Relaxed structures from a DFT study of an adlayer of MeCp on Al-terminated D023-ZrAl3(110)

They can include metastable forms and reference structures, such as a clean host or a free molecule. Learned potentials proposed many of the starting structures, and made any amorphous part.

A slab (Al110C36H42Zr30), relaxed in rev-vdW-DF2 with the first 80 atoms held:
218
Lattice="16.5987 0 0 -7.5872 14.7631 0 0 0 27.5" pbc="T T F"
Al 8.299 0 6
Al 15.389 0.738 6
Al 5.881 1.476 6
Al 12.971 2.215 6
Al 3.462 2.953 6
Al 10.552 3.691 6
Al 1.044 4.429 6
Al 8.134 5.167 6
Al -1.375 5.905 6
Al 5.715 6.643 6
Al -3.794 7.382 6
Al 3.296 8.12 6
Al 10.386 8.858 6
Al 0.878 9.596 6
Al 7.968 10.334 6
Al -1.541 11.072 6
Al 5.549 11.81 6
Al -3.959 12.549 6
Al 3.131 13.287 6
Al -6.378 14.025 6
Al 3.546 0.37 7.417
Zr 10.692 1.2 7.417
Zr 1.07 1.753 7.417
Al 8.216 2.583 7.417
Al -1.292 3.323 7.417
Zr 5.854 4.153 7.417
Zr 12.831 4.705 7.417
Al 3.379 5.535 7.417
Al 10.47 6.275 7.417
Zr 1.017 7.105 7.417
Zr 7.994 7.658 7.417
Al -1.458 8.488 7.417
Al 5.633 9.228 7.417
Zr -3.82 10.058 7.417
Zr 3.157 10.611 7.417
Al 10.303 11.441 7.417
Al 0.796 12.181 7.417
Zr 7.942 13.011 7.417
Zr -1.68 13.563 7.417
Al 5.466 14.393 7.417
Al 8.299 0 8.834
Al 15.389 0.738 8.834
Al 5.881 1.476 8.834
Al 12.971 2.215 8.834
Al 3.462 2.953 8.834
Al 10.552 3.691 8.834
Al 1.044 4.429 8.834
Al 8.134 5.167 8.834
Al -1.375 5.905 8.834
Al 5.715 6.643 8.834
Al -3.794 7.382 8.834
Al 3.296 8.12 8.834
Al 10.386 8.858 8.834
Al 0.878 9.596 8.834
Al 7.968 10.334 8.834
Al -1.541 11.072 8.834
Al 5.549 11.81 8.834
Al -3.959 12.549 8.834
Al 3.131 13.287 8.834
Al -6.378 14.025 8.834
Zr 3.488 0.276 10.25
Al 10.634 1.106 10.25
Al 1.127 1.846 10.25
Zr 8.273 2.676 10.25
Zr -1.349 3.229 10.25
Al 5.797 4.059 10.25
Al 12.889 4.799 10.25
Zr 3.436 5.629 10.25
Zr 10.413 6.182 10.25
Al 0.96 7.012 10.25
Al 8.051 7.752 10.25
Zr -1.401 8.582 10.25
Zr 5.576 9.134 10.25
Al -3.877 9.964 10.25
Al 3.214 10.704 10.25
Zr 10.36 11.534 10.25
Zr 0.738 12.087 10.25
Al 7.885 12.917 10.25
Al -1.623 13.657 10.25
Zr 5.523 14.487 10.25
Al 8.299 0.002 11.575
Al 5.881 1.476 11.595
Al 3.466 2.956 11.632
Al 1.041 4.426 11.569
Al -1.376 5.904 11.585
Al -3.789 7.381 11.57
Al 10.384 8.859 11.567
Al 7.971 10.332 11.569
Al 5.55 11.806 11.568
Al 3.131 13.285 11.572
Al 15.383 0.744 11.698
Al 12.979 2.209 11.706
Al 10.544 3.695 11.707
Al 8.14 5.166 11.694
Al 5.705 6.649 11.699
Al 3.302 8.111 11.698
Al 0.868 9.602 11.706
Al -1.531 11.068 11.697
Al -3.967 12.558 11.7
Al -6.366 14.019 11.7
Zr 10.687 1.191 13.045
Zr 1.071 1.755 13.037
Zr 5.861 4.154 12.99
Zr 12.837 4.711 13.043
Zr 1.011 7.098 13.044
Zr 8.001 7.666 13.037
Zr -3.824 10.044 13.033
Zr 3.167 10.616 13.043
Zr 7.932 12.998 13.031
Zr -1.675 13.568 13.05
Al 3.433 5.594 13.327
Al -1.396 8.585 13.35
Al 3.511 0.32 13.395
Al 8.274 2.693 13.377
Al -1.362 3.208 13.363
Al 5.557 9.092 13.446
Al 10.364 11.539 13.378
Al 0.723 12.051 13.444
Al 10.388 6.138 13.463
Al 5.547 14.529 13.466
Al 8.302 0.004 14.203
Al 1.018 4.42 14.196
Al -1.378 5.902 14.228
Al 12.798 7.381 14.201
Al 10.385 8.842 14.194
Al 7.955 10.33 14.197
Al 5.549 11.818 14.195
Al 3.13 13.282 14.201
Al 5.885 1.474 14.314
Al 3.434 2.961 14.414
Al 15.457 0.718 14.62
Al 8.075 5.185 14.616
Al 5.723 6.571 14.612
Al 3.248 8.128 14.606
Al 0.903 9.556 14.632
Al -1.591 11.089 14.609
Al -3.925 12.514 14.586
Al -6.409 14.034 14.588
Al 12.945 2.25 14.651
Al 10.588 3.652 14.651
H 6.224 3.236 16.21
C 5.356 2.657 16.522
C 3.985 3.179 16.498
H 3.803 4.26 16.497
H 10.834 0.538 16.63
H -1.162 2.898 16.608
H 12.742 5.465 16.63
C 14.786 2.033 16.73
H 8.275 2.9 16.674
H 2.903 6.481 16.718
C 5.154 6.737 16.726
C 3.759 7.156 16.724
H -1.882 9.384 16.703
C 0.348 9.757 16.742
C -1.067 10.108 16.734
C -4.484 12.986 16.692
C -5.781 13.676 16.697
C 13.353 2.08 16.828
H 1.152 2.363 16.77
C 8.869 3.808 16.764
H 9.337 9.691 16.831
H 5.134 11.093 16.827
H 0.279 14.085 16.812
C 15.19 0.692 16.924
C 10.294 3.847 16.864
C 8.386 5.136 16.893
H -3.552 13.532 16.86
H -5.84 14.744 16.919
H 5.415 5.713 17.006
H 0.659 8.744 17.017
H 16.217 0.382 17.104
H 10.87 2.961 17.124
H 12.845 3.006 17.099
H 7.351 5.389 17.114
C 5.914 7.896 17.124
C 3.731 8.526 17.056
C -1.165 11.474 17.072
C -4.741 11.647 17.095
C 9.853 12.71 17.106
C 12.906 0.749 17.205
C 10.671 5.211 17.187
C 9.52 5.978 17.176
H 7 7.929 17.221
H 2.833 9.116 17.213
H -3.998 10.855 17.196
C 1.046 10.952 17.153
H -2.087 12.03 17.227
H 8.782 12.887 17.205
C 6.428 14.684 17.224
C 5.355 1.495 17.302
H 9.479 7.058 17.321
C 5.065 8.985 17.284
H 2.127 11.057 17.252
C 10.478 11.468 17.311
C 0.144 11.994 17.316
C 3.212 2.314 17.36
H 6.406 13.609 17.404
C 11.5 0.343 17.492
H 6.221 0.867 17.504
C 12.059 5.68 17.473
C 5.44 10.39 17.627
C 1.77 2.514 17.677
H 12.081 6.765 17.653
C 9.81 10.188 17.701
C 0.457 13.408 17.671
H 3.86 14.031 17.718
C 4.04 1.284 17.8
H 6.525 10.494 17.765
H 1.57 3.543 18.019
H 1.507 13.522 17.972
H 10.532 9.478 18.13
H 3.73 0.459 18.44
H 11.085 0.89 18.357
H 12.477 5.182 18.366
H 9.017 10.359 18.445
H 1.421 1.823 18.458
H -0.177 13.765 18.498
H 4.942 10.727 18.551

A slab (Al110C42H49Zr30), relaxed in rev-vdW-DF2 with the first 80 atoms held:
231
Lattice="16.5987 0 0 -7.5872 14.7631 0 0 0 27.5" pbc="T T F"
Al 8.299 0 6
Al 15.389 0.738 6
Al 5.881 1.476 6
Al 12.971 2.215 6
Al 3.462 2.953 6
Al 10.552 3.691 6
Al 1.044 4.429 6
Al 8.134 5.167 6
Al -1.375 5.905 6
Al 5.715 6.643 6
Al -3.794 7.382 6
Al 3.296 8.12 6
Al 10.386 8.858 6
Al 0.878 9.596 6
Al 7.968 10.334 6
Al -1.541 11.072 6
Al 5.549 11.81 6
Al -3.959 12.549 6
Al 3.131 13.287 6
Al -6.378 14.025 6
Al 3.546 0.37 7.417
Zr 10.692 1.2 7.417
Zr 1.07 1.753 7.417
Al 8.216 2.583 7.417
Al -1.292 3.323 7.417
Zr 5.854 4.153 7.417
Zr 12.831 4.705 7.417
Al 3.379 5.535 7.417
Al 10.47 6.275 7.417
Zr 1.017 7.105 7.417
Zr 7.994 7.658 7.417
Al -1.458 8.488 7.417
Al 5.633 9.228 7.417
Zr -3.82 10.058 7.417
Zr 3.157 10.611 7.417
Al 10.303 11.441 7.417
Al 0.796 12.181 7.417
Zr 7.942 13.011 7.417
Zr -1.68 13.563 7.417
Al 5.466 14.393 7.417
Al 8.299 0 8.834
Al 15.389 0.738 8.834
Al 5.881 1.476 8.834
Al 12.971 2.215 8.834
Al 3.462 2.953 8.834
Al 10.552 3.691 8.834
Al 1.044 4.429 8.834
Al 8.134 5.167 8.834
Al -1.375 5.905 8.834
Al 5.715 6.643 8.834
Al -3.794 7.382 8.834
Al 3.296 8.12 8.834
Al 10.386 8.858 8.834
Al 0.878 9.596 8.834
Al 7.968 10.334 8.834
Al -1.541 11.072 8.834
Al 5.549 11.81 8.834
Al -3.959 12.549 8.834
Al 3.131 13.287 8.834
Al -6.378 14.025 8.834
Zr 3.488 0.276 10.25
Al 10.634 1.106 10.25
Al 1.127 1.846 10.25
Zr 8.273 2.676 10.25
Zr -1.349 3.229 10.25
Al 5.797 4.059 10.25
Al 12.889 4.799 10.25
Zr 3.436 5.629 10.25
Zr 10.413 6.182 10.25
Al 0.96 7.012 10.25
Al 8.051 7.752 10.25
Zr -1.401 8.582 10.25
Zr 5.576 9.134 10.25
Al -3.877 9.964 10.25
Al 3.214 10.704 10.25
Zr 10.36 11.534 10.25
Zr 0.738 12.087 10.25
Al 7.885 12.917 10.25
Al -1.623 13.657 10.25
Zr 5.523 14.487 10.25
Al 8.3 0.002 11.57
Al 5.88 1.479 11.587
Al 3.463 2.951 11.635
Al 1.033 4.428 11.599
Al -1.372 5.895 11.643
Al -3.792 7.376 11.568
Al 10.381 8.862 11.56
Al 7.967 10.335 11.567
Al 5.549 11.808 11.565
Al 3.131 13.286 11.567
Al 15.384 0.75 11.699
Al 12.984 2.21 11.71
Al 10.547 3.697 11.704
Al 8.138 5.165 11.694
Al 5.704 6.649 11.698
Al 3.302 8.11 11.695
Al 0.869 9.602 11.701
Al -1.53 11.066 11.691
Al -3.967 12.556 11.691
Al -6.366 14.021 11.706
Zr 10.684 1.193 13.033
Zr 5.858 4.153 12.998
Zr 12.834 4.71 13.046
Zr 1.014 7.112 13.026
Zr 8.001 7.671 13.033
Zr -3.822 10.046 13.028
Zr 3.171 10.621 13.025
Zr 7.925 13.003 13.02
Zr -1.678 13.568 13.04
Zr 1.07 1.753 13.05
Al -1.338 3.263 13.343
Al 10.357 11.533 13.348
Al 3.5 0.303 13.423
Al 8.271 2.691 13.364
Al 3.422 5.59 13.353
Al -1.388 8.579 13.386
Al 5.563 9.107 13.414
Al 0.735 12.072 13.382
Al 5.537 14.521 13.418
Al 10.387 6.139 13.464
Al 12.799 7.38 14.191
Al 10.386 8.839 14.182
Al 7.963 10.335 14.195
Al 5.546 11.817 14.192
Al 3.13 13.282 14.195
Al 0.716 14.76 14.192
Al 5.901 1.456 14.301
Al 1.036 4.47 14.325
Al 3.418 2.927 14.421
Al -1.363 5.926 14.449
Al 15.454 0.73 14.607
Al 12.931 2.235 14.646
Al 10.586 3.656 14.641
Al 8.076 5.187 14.612
Al 5.739 6.596 14.6
Al 3.25 8.133 14.587
Al 0.932 9.595 14.614
Al -1.578 11.113 14.574
Al -3.927 12.5 14.575
Al -6.435 14.003 14.604
H 6.185 3.518 15.995
H 0.188 3.416 16.327
C 5.471 2.798 16.39
H 10.615 0.851 16.497
C 4.04 3.056 16.527
C 0.119 4.481 16.533
H 8.402 2.735 16.621
H 3.685 4.088 16.607
H -2.107 4.743 16.591
C -1.132 5.236 16.592
H 12.497 5.892 16.597
C 8.91 3.69 16.748
C 5.12 6.78 16.706
H 2.861 6.866 16.732
C 3.8 7.416 16.686
H -1.894 9.74 16.701
C 0.349 10.015 16.703
C -1.057 10.436 16.681
C -4.554 12.958 16.713
C -5.951 13.412 16.675
C 14.812 1.465 16.752
C 13.393 1.838 16.768
H -3.718 13.646 16.837
H -0.98 2.18 16.888
C 10.312 3.872 16.898
C 8.289 4.969 16.855
H 5.225 5.718 16.946
H 10.686 9.024 16.876
H 6.264 10.889 16.863
C 14.891 0.085 17.022
H 1.424 1.762 17.041
H 0.614 8.982 16.958
C 9.856 12.266 17.019
H 0.814 14.267 17.022
H -6.199 14.417 17.026
C 12.671 0.634 17.123
H 6.749 1.149 17.15
C 5.764 1.603 17.057
H 13.102 2.826 17.141
H 11.003 3.063 17.129
H 7.232 5.101 17.087
H -2.536 7.748 17.082
C 3.983 8.755 17.101
C -4.577 11.587 17.051
C -1.093 11.779 17.115
H 8.767 12.24 17.067
H 8.222 14.282 17.141
C 1.097 5.233 17.207
C 10.544 5.26 17.222
C 9.327 5.914 17.186
C 6.033 7.786 17.164
H 3.191 9.492 17.21
H -3.709 10.94 17.169
C 1.085 11.151 17.176
C 10.679 11.159 17.215
H -1.984 12.392 17.237
C 5.992 14.346 17.204
H 9.185 6.982 17.34
H 7.104 7.643 17.298
H 2.167 11.202 17.299
C 11.208 0.498 17.361
C 3.527 2.009 17.387
H 2.131 4.936 17.362
C -0.855 6.414 17.365
C 5.355 8.992 17.36
C 0.221 12.223 17.398
H 5.728 13.304 17.383
C 11.872 5.857 17.511
H 9.163 9.66 17.544
H 3.363 14.206 17.526
C 10.257 9.769 17.572
C 4.565 1.127 17.663
C 0.511 6.426 17.675
C 5.955 10.304 17.752
C 2.126 1.908 17.886
H 11.772 6.885 17.887
C -1.857 7.394 17.877
C 0.576 13.594 17.869
H 10.881 1.069 18.247
H 1.021 7.205 18.242
H 4.482 0.238 18.287
H 12.428 5.27 18.261
H -1.366 8.262 18.335
H 5.237 10.92 18.316
H 1.804 2.826 18.401
H 6.85 10.168 18.378
H -0.257 14.046 18.427
H 1.455 13.578 18.528
H 2.011 1.07 18.587
H -2.491 6.927 18.647
H 10.602 9.492 18.582

A slab (Al110C42H49Zr30), relaxed in rev-vdW-DF2 with the first 80 atoms held:
231
Lattice="16.5987 0 0 -7.5872 14.7631 0 0 0 27.5" pbc="T T F"
Al 8.299 0 6
Al 15.389 0.738 6
Al 5.881 1.476 6
Al 12.971 2.215 6
Al 3.462 2.953 6
Al 10.552 3.691 6
Al 1.044 4.429 6
Al 8.134 5.167 6
Al -1.375 5.905 6
Al 5.715 6.643 6
Al -3.794 7.382 6
Al 3.296 8.12 6
Al 10.386 8.858 6
Al 0.878 9.596 6
Al 7.968 10.334 6
Al -1.541 11.072 6
Al 5.549 11.81 6
Al -3.959 12.549 6
Al 3.131 13.287 6
Al -6.378 14.025 6
Al 3.546 0.37 7.417
Zr 10.692 1.2 7.417
Zr 1.07 1.753 7.417
Al 8.216 2.583 7.417
Al -1.292 3.323 7.417
Zr 5.854 4.153 7.417
Zr 12.831 4.705 7.417
Al 3.379 5.535 7.417
Al 10.47 6.275 7.417
Zr 1.017 7.105 7.417
Zr 7.994 7.658 7.417
Al -1.458 8.488 7.417
Al 5.633 9.228 7.417
Zr -3.82 10.058 7.417
Zr 3.157 10.611 7.417
Al 10.303 11.441 7.417
Al 0.796 12.181 7.417
Zr 7.942 13.011 7.417
Zr -1.68 13.563 7.417
Al 5.466 14.393 7.417
Al 8.299 0 8.834
Al 15.389 0.738 8.834
Al 5.881 1.476 8.834
Al 12.971 2.215 8.834
Al 3.462 2.953 8.834
Al 10.552 3.691 8.834
Al 1.044 4.429 8.834
Al 8.134 5.167 8.834
Al -1.375 5.905 8.834
Al 5.715 6.643 8.834
Al -3.794 7.382 8.834
Al 3.296 8.12 8.834
Al 10.386 8.858 8.834
Al 0.878 9.596 8.834
Al 7.968 10.334 8.834
Al -1.541 11.072 8.834
Al 5.549 11.81 8.834
Al -3.959 12.549 8.834
Al 3.131 13.287 8.834
Al -6.378 14.025 8.834
Zr 3.488 0.276 10.25
Al 10.634 1.106 10.25
Al 1.127 1.846 10.25
Zr 8.273 2.676 10.25
Zr -1.349 3.229 10.25
Al 5.797 4.059 10.25
Al 12.889 4.799 10.25
Zr 3.436 5.629 10.25
Zr 10.413 6.182 10.25
Al 0.96 7.012 10.25
Al 8.051 7.752 10.25
Zr -1.401 8.582 10.25
Zr 5.576 9.134 10.25
Al -3.877 9.964 10.25
Al 3.214 10.704 10.25
Zr 10.36 11.534 10.25
Zr 0.738 12.087 10.25
Al 7.885 12.917 10.25
Al -1.623 13.657 10.25
Zr 5.523 14.487 10.25
Al 5.874 1.475 11.602
Al 3.471 2.952 11.622
Al 1.045 4.427 11.572
Al -1.38 5.904 11.624
Al -3.793 7.378 11.601
Al 10.386 8.858 11.568
Al 7.971 10.338 11.571
Al 5.547 11.812 11.563
Al 3.128 13.289 11.575
Al 0.718 14.76 11.57
Al 15.383 0.749 11.703
Al 12.976 2.211 11.702
Al 10.54 3.694 11.702
Al 8.142 5.171 11.697
Al 5.706 6.644 11.694
Al 3.304 8.112 11.703
Al 0.867 9.598 11.7
Al -1.531 11.059 11.696
Al -3.97 12.557 11.695
Al -6.367 14.02 11.703
Zr 1.077 1.755 13.042
Zr 5.869 4.154 12.997
Zr 12.823 4.707 12.981
Zr 1.017 7.096 13.033
Zr 7.988 7.679 13.025
Zr -3.829 10.051 13.028
Zr 3.164 10.619 13.041
Zr 7.926 13.007 13.039
Zr -1.672 13.562 13.032
Zr 10.689 1.2 13.058
Al -1.348 3.259 13.336
Al 3.443 5.603 13.342
Al 10.421 6.187 13.324
Al -1.435 8.523 13.35
Al 3.517 0.311 13.361
Al 10.36 11.547 13.383
Al 0.73 12.066 13.402
Al 8.292 2.723 13.488
Al 5.54 9.085 13.488
Al 5.549 14.549 13.491
Al 8.301 0.007 14.192
Al 1.054 4.428 14.196
Al 10.376 8.857 14.191
Al 7.949 10.333 14.203
Al 5.545 11.814 14.187
Al 3.14 13.295 14.208
Al 5.906 1.443 14.338
Al 12.791 7.394 14.338
Al 3.456 2.941 14.387
Al -1.35 5.908 14.399
Al 15.464 0.738 14.632
Al 12.965 2.314 14.634
Al 10.601 3.705 14.649
Al 8.106 5.257 14.617
Al 5.714 6.572 14.618
Al 3.226 8.12 14.635
Al 0.899 9.558 14.581
Al -1.592 11.081 14.579
Al -3.917 12.513 14.577
Al -6.405 14.041 14.593
H 12.333 5.883 16.227
H 6.471 2.711 16.256
H 10.363 6.33 16.306
C 5.516 2.205 16.433
H 4.239 4.042 16.411
H -1.955 4.724 16.431
C 4.244 2.949 16.484
C -2.038 5.814 16.49
C 13.231 6.446 16.477
H -0.921 2.808 16.613
C 9.801 5.449 16.611
H 3.119 5.911 16.582
C 14.923 2.032 16.729
C 3.827 6.725 16.729
C 0.184 9.799 16.663
C -1.113 10.484 16.671
C -4.449 13.01 16.692
C -5.763 13.667 16.684
C 13.498 2.239 16.776
C 10.314 4.127 16.843
C 5.253 6.6 16.8
H 0.248 8.724 16.841
H -2.049 9.935 16.785
H 4.485 10.876 16.776
H 6.453 12.702 16.773
H -3.523 13.569 16.83
H 1.341 2.572 16.897
C 8.429 5.45 16.938
H 0.816 6.285 16.904
H 10.026 9.38 16.9
H 1.373 13.902 16.877
H -5.851 14.729 16.933
C 15.173 0.669 17
H 9.562 1.282 16.996
H 13.086 3.216 17.035
H 5.745 5.648 17.008
H 7.835 6.356 17.026
C 3.492 8.079 16.97
H 11.365 3.942 17.073
C 1.14 10.757 17.114
C -4.666 11.666 17.084
C -0.871 11.808 17.121
C 9.896 12.667 17.086
H 16.158 0.247 17.186
C 12.919 0.978 17.176
C 5.756 7.897 17.192
H 2.48 8.429 17.17
H 2.211 10.591 17.209
H -3.892 10.908 17.197
H 8.819 12.805 17.166
C 13.918 0.025 17.29
H 11.854 0.787 17.299
C 5.373 1.102 17.306
H 6.805 8.158 17.336
C 4.705 8.793 17.285
C 10.551 11.447 17.292
H -1.63 12.58 17.252
C 3.399 2.259 17.41
C 9.239 3.356 17.433
C -1.247 6.555 17.432
C -3.315 7.54 17.363
C 0.51 11.985 17.353
H 6.139 0.346 17.483
C 8.113 4.16 17.486
H -4.141 8.221 17.57
C 4.814 10.24 17.62
C 6.147 13.347 17.619
C 9.912 10.152 17.685
C 2.01 2.656 17.776
C 0.162 6.238 17.798
H 5.093 13.127 17.841
C 1.188 13.252 17.753
C 4.088 1.127 17.874
C 9.333 1.932 17.86
H 7.145 3.864 17.886
C -2.02 7.615 17.92
H 8.834 10.277 17.861
H 5.854 10.506 17.853
H 1.967 3.707 18.105
H 0.248 5.212 18.193
H 2.165 13.055 18.22
H 8.386 1.592 18.302
H 4.194 10.509 18.493
H 6.749 13.044 18.492
H 0.581 13.832 18.466
H 3.677 0.386 18.56
H 10.132 1.779 18.604
H 1.605 2.028 18.583
H 0.556 6.928 18.558
H -1.668 8.377 18.614
H 10.361 9.743 18.605

A slab (Al110C42H49Zr30), relaxed in rev-vdW-DF2 with the first 80 atoms held:
231
Lattice="16.5987 0 0 -7.5872 14.7631 0 0 0 27.5" pbc="T T F"
Al 8.299 0 6
Al 15.389 0.738 6
Al 5.881 1.476 6
Al 12.971 2.215 6
Al 3.462 2.953 6
Al 10.552 3.691 6
Al 1.044 4.429 6
Al 8.134 5.167 6
Al -1.375 5.905 6
Al 5.715 6.643 6
Al -3.794 7.382 6
Al 3.296 8.12 6
Al 10.386 8.858 6
Al 0.878 9.596 6
Al 7.968 10.334 6
Al -1.541 11.072 6
Al 5.549 11.81 6
Al -3.959 12.549 6
Al 3.131 13.287 6
Al -6.378 14.025 6
Al 3.546 0.37 7.417
Zr 10.692 1.2 7.417
Zr 1.07 1.753 7.417
Al 8.216 2.583 7.417
Al -1.292 3.323 7.417
Zr 5.854 4.153 7.417
Zr 12.831 4.705 7.417
Al 3.379 5.535 7.417
Al 10.47 6.275 7.417
Zr 1.017 7.105 7.417
Zr 7.994 7.658 7.417
Al -1.458 8.488 7.417
Al 5.633 9.228 7.417
Zr -3.82 10.058 7.417
Zr 3.157 10.611 7.417
Al 10.303 11.441 7.417
Al 0.796 12.181 7.417
Zr 7.942 13.011 7.417
Zr -1.68 13.563 7.417
Al 5.466 14.393 7.417
Al 8.299 0 8.834
Al 15.389 0.738 8.834
Al 5.881 1.476 8.834
Al 12.971 2.215 8.834
Al 3.462 2.953 8.834
Al 10.552 3.691 8.834
Al 1.044 4.429 8.834
Al 8.134 5.167 8.834
Al -1.375 5.905 8.834
Al 5.715 6.643 8.834
Al -3.794 7.382 8.834
Al 3.296 8.12 8.834
Al 10.386 8.858 8.834
Al 0.878 9.596 8.834
Al 7.968 10.334 8.834
Al -1.541 11.072 8.834
Al 5.549 11.81 8.834
Al -3.959 12.549 8.834
Al 3.131 13.287 8.834
Al -6.378 14.025 8.834
Zr 3.488 0.276 10.25
Al 10.634 1.106 10.25
Al 1.127 1.846 10.25
Zr 8.273 2.676 10.25
Zr -1.349 3.229 10.25
Al 5.797 4.059 10.25
Al 12.889 4.799 10.25
Zr 3.436 5.629 10.25
Zr 10.413 6.182 10.25
Al 0.96 7.012 10.25
Al 8.051 7.752 10.25
Zr -1.401 8.582 10.25
Zr 5.576 9.134 10.25
Al -3.877 9.964 10.25
Al 3.214 10.704 10.25
Zr 10.36 11.534 10.25
Zr 0.738 12.087 10.25
Al 7.885 12.917 10.25
Al -1.623 13.657 10.25
Zr 5.523 14.487 10.25
Al 8.297 0 11.568
Al 5.88 1.476 11.588
Al 3.462 2.951 11.628
Al 1.033 4.428 11.598
Al -1.372 5.895 11.642
Al 12.806 7.374 11.567
Al 10.382 8.863 11.57
Al 7.97 10.332 11.56
Al 5.551 11.806 11.564
Al 3.129 13.287 11.564
Al 15.382 0.752 11.701
Al 12.982 2.211 11.71
Al 10.544 3.696 11.706
Al 8.136 5.164 11.695
Al 5.705 6.648 11.697
Al 3.305 8.111 11.691
Al 0.871 9.603 11.698
Al -1.533 11.069 11.693
Al -3.975 12.555 11.71
Al -6.372 14.023 11.695
Zr 10.682 1.19 13.03
Zr 1.068 1.757 13.045
Zr 5.852 4.15 12.997
Zr 12.832 4.708 13.047
Zr 1.02 7.116 13.019
Zr 8.005 7.668 13.036
Zr -3.817 10.038 13.03
Zr 3.176 10.623 13.016
Zr 7.925 13.001 13.016
Zr -1.685 13.564 13.052
Al 10.355 11.52 13.321
Al 8.262 2.682 13.356
Al -1.337 3.266 13.354
Al 3.424 5.596 13.353
Al -1.379 8.581 13.396
Al 5.568 9.11 13.4
Al 0.738 12.076 13.379
Al 5.543 14.528 13.445
Al 3.491 0.283 13.46
Al 10.385 6.131 13.476
Al 12.803 7.369 14.189
Al 10.389 8.831 14.202
Al 7.962 10.329 14.185
Al 5.544 11.82 14.19
Al 3.134 13.282 14.189
Al 0.714 14.76 14.188
Al 5.882 1.451 14.303
Al 1.043 4.477 14.325
Al 3.417 2.934 14.405
Al -1.356 5.931 14.444
Al 15.457 0.733 14.617
Al 10.572 3.64 14.641
Al 8.066 5.178 14.608
Al 5.741 6.6 14.596
Al 3.266 8.13 14.575
Al 0.955 9.59 14.609
Al -1.563 11.111 14.583
Al -3.956 12.46 14.642
Al -6.433 14.004 14.566
Al 12.931 2.242 14.65
H 6.137 3.523 16.044
C 5.412 2.792 16.395
H 0.343 3.469 16.369
H 10.68 0.549 16.537
C 3.99 3.057 16.536
C 0.231 4.54 16.534
H -3.821 9.665 16.487
H 8.213 2.765 16.577
H 3.63 4.083 16.64
H -2.01 4.708 16.581
C -1.055 5.237 16.598
H 12.518 5.631 16.607
C -5.906 13.392 16.648
C 8.782 3.681 16.725
C 5.095 6.818 16.706
C 3.815 7.537 16.687
H -1.668 9.551 16.66
C 0.54 9.997 16.704
C -0.888 10.305 16.678
C 14.722 1.765 16.777
C 13.281 1.907 16.805
H -1.179 2.592 16.797
H 2.85 7.04 16.787
H 6.478 10.861 16.811
C -4.679 12.575 16.764
H 8.546 12.766 16.835
C 10.2 3.756 16.857
C 8.255 4.989 16.888
H 5.142 5.75 16.941
C 9.603 12.509 16.883
H 0.681 14.278 16.901
H -5.896 14.446 16.927
C 15.032 0.41 16.991
H 6.657 1.067 17.041
C 5.678 1.534 16.955
H 1.334 1.728 16.992
H 0.88 8.997 16.992
C 12.749 0.6 17.149
H 12.832 2.846 17.141
H 10.807 2.883 17.093
H 7.207 5.199 17.094
H -2.588 7.652 17.12
C 6.072 7.768 17.14
C 4.089 8.866 17.09
C 1.187 11.202 17.146
C 10.097 11.22 17.115
C -5.098 11.255 17.124
C -1.036 11.654 17.06
H -3.757 13.026 17.14
H 16.034 0.03 17.171
C 10.528 5.116 17.23
C 1.163 5.322 17.243
C 9.358 5.852 17.225
H 3.35 9.658 17.184
H -1.977 12.186 17.182
C 6.22 14.468 17.207
C 3.449 1.961 17.311
H 7.135 7.565 17.265
C 5.472 9.019 17.331
H 9.494 10.328 17.288
H 2.261 11.335 17.277
C 0.246 12.207 17.337
C 11.318 0.272 17.396
H 2.207 5.07 17.411
C -0.842 6.408 17.394
H 9.293 6.926 17.403
C -4.234 10.084 17.426
H 6.125 13.396 17.381
C 4.462 1.031 17.508
C 11.892 5.63 17.519
H 3.605 13.955 17.567
C 0.52 6.475 17.726
C 6.162 10.291 17.708
C 2.051 1.879 17.824
C 0.503 13.611 17.77
H 11.846 6.662 17.893
C -1.894 7.327 17.913
H 11.783 9.286 17.91
H 4.355 0.09 18.047
H -3.39 10.348 18.08
H 10.926 0.802 18.282
H 1.748 2.807 18.331
H 12.412 5.016 18.275
H 0.983 7.26 18.323
H 7.066 10.098 18.306
H 5.5 10.947 18.294
H -0.354 14.018 18.327
H -1.452 8.214 18.385
H 1.391 13.678 18.413
H 1.934 1.051 18.539
H -2.505 6.816 18.675
